Relaxed structures from a DFT study of a free-standing (110) film of 4 cation layers cut from rutile (P42/mnm) SnO2; 2×1 cell, with 1 × (O replaced by 2 Cl) on each face per 43 Å² cell

They can include metastable forms, forms that only their symmetry keeps from distorting, and reference structures, such as a clean host or a free molecule. Many lattices were held, and may come from another functional. Learned potentials proposed many of the starting structures, and made any amorphous part.

A film (4 Cl, 30 O and 16 Sn atoms), relaxed in r2SCAN+rVV10:
50
Lattice="6.4011 0 0 0 6.7145 0 0 0 29" pbc="T T F"
Cl 3.22 0.004 7.004
Cl 0.018 3.359 7.529
O 3.219 3.359 8.181
Sn 3.219 0.003 9.344
O 1.566 1.29 9.45
O 4.872 1.29 9.449
Sn 1.681 3.36 9.403
Sn 4.756 3.36 9.404
O 1.566 5.43 9.448
O 4.872 5.43 9.449
Sn 0.018 0.003 9.634
O 0.018 3.36 10.65
O 3.218 3.36 10.805
O 3.219 0.004 11.48
O 0.018 0.004 11.606
O 1.607 2.056 12.81
O 4.83 2.056 12.811
Sn 0.018 3.362 12.753
Sn 3.219 3.361 12.821
O 1.608 4.667 12.81
O 4.83 4.667 12.809
Sn 1.641 0.004 12.851
Sn 4.796 0.004 12.851
O 0.018 0.004 14.146
O 3.219 0.005 14.157
O 0.018 3.364 14.843
O 3.219 3.364 14.854
Sn 1.596 3.364 16.149
Sn 4.841 3.364 16.149
Sn 0.018 0.007 16.179
Sn 3.219 0.007 16.247
O 1.629 1.312 16.189
O 4.808 1.312 16.189
O 1.629 5.416 16.191
O 4.808 5.416 16.19
O 3.218 3.365 17.394
O 0.018 3.364 17.52
O 0.017 0.009 18.195
O 3.218 0.008 18.35
Sn 3.218 3.366 19.366
Sn 1.554 0.009 19.596
Sn 4.881 0.009 19.597
O 1.671 2.079 19.55
O 4.766 2.079 19.551
O 1.67 4.653 19.551
O 4.766 4.653 19.551
Sn 0.018 3.366 19.656
O 0.018 0.009 20.819
Cl 3.218 0.008 21.471
Cl 0.019 3.364 21.996

A film (4 Cl, 30 O and 16 Sn atoms), relaxed in r2SCAN+rVV10:
50
Lattice="6.4011 0 0 0 6.7145 0 0 0 29" pbc="T T F"
Cl 6.395 0.007 7.009
Cl 3.198 3.364 7.529
O 6.398 3.364 8.184
Sn 6.398 0.007 9.35
Sn 1.537 3.365 9.404
Sn 4.859 3.365 9.405
O 1.651 1.295 9.451
O 4.745 1.295 9.452
O 1.651 5.434 9.45
O 4.745 5.434 9.452
Sn 3.198 0.007 9.631
O 3.198 3.364 10.659
O 6.399 3.364 10.8
O 6.399 0.007 11.484
O 3.198 0.007 11.604
O 1.603 2.059 12.813
O 4.794 2.059 12.812
Sn 3.198 3.364 12.774
Sn 6.399 3.364 12.807
O 1.603 4.669 12.812
O 4.794 4.669 12.812
Sn 1.584 0.007 12.852
Sn 4.812 0.007 12.851
O 6.399 0.007 14.143
O 3.199 0.007 14.16
O 3.199 3.366 14.84
O 6.399 3.367 14.857
Sn 1.584 3.366 16.148
Sn 4.813 3.366 16.149
Sn 3.198 0.009 16.226
Sn 6.399 0.009 16.193
O 1.603 1.314 16.186
O 4.794 1.314 16.187
O 1.603 5.418 16.189
O 4.794 5.418 16.189
O 3.198 3.367 17.396
O 6.399 3.366 17.516
O 6.399 0.012 18.2
O 3.198 0.012 18.341
Sn 3.198 3.37 19.369
O 1.652 2.082 19.55
O 4.745 2.082 19.548
O 1.651 4.657 19.549
O 4.746 4.657 19.548
Sn 1.537 0.012 19.595
Sn 4.859 0.013 19.595
Sn 6.399 3.369 19.65
O 6.399 0.014 20.816
Cl 3.199 0.011 21.471
Cl 6.396 3.369 21.991

A film (4 Cl, 30 O and 16 Sn atoms), relaxed in r2SCAN+rVV10:
50
Lattice="6.4011 0 0 0 6.7145 0 0 0 29" pbc="T T F"
Cl 6.4 6.697 7.021
Cl 0 3.341 7.553
O 3.201 3.339 8.132
Sn 1.681 3.34 9.38
Sn 4.721 3.339 9.381
Sn 0 6.697 9.377
O 1.637 1.268 9.455
O 4.764 1.268 9.455
O 1.637 5.412 9.458
O 4.764 5.412 9.459
Sn 3.201 6.698 9.607
O 0 3.34 10.61
O 3.201 3.34 10.796
O 0 6.704 11.486
O 3.201 6.705 11.587
Sn 0 3.348 12.722
O 1.585 2.043 12.794
O 4.817 2.043 12.795
Sn 3.201 3.347 12.81
O 1.585 4.652 12.789
O 4.816 4.652 12.789
Sn 1.585 6.705 12.841
Sn 4.817 6.705 12.84
O 0 6.704 14.135
O 3.201 6.705 14.143
O 0.001 3.354 14.821
O 3.201 3.354 14.838
Sn 1.576 3.354 16.13
Sn 4.827 3.354 16.13
O 1.607 1.302 16.171
O 4.795 1.302 16.171
O 1.607 5.406 16.176
O 4.795 5.406 16.176
Sn 0.001 6.711 16.179
Sn 3.201 6.711 16.216
O 3.201 3.354 17.372
O 0 3.354 17.502
O 0.001 0.003 18.187
O 3.201 0.002 18.328
Sn 3.201 3.359 19.344
O 1.654 2.072 19.534
O 4.748 2.072 19.535
O 1.654 4.647 19.531
O 4.749 4.646 19.532
Sn 1.54 0.002 19.582
Sn 4.862 0.002 19.582
Sn 0.001 3.359 19.638
O 0.001 0.003 20.803
Cl 3.201 0.001 21.457
Cl 0.003 3.362 21.979
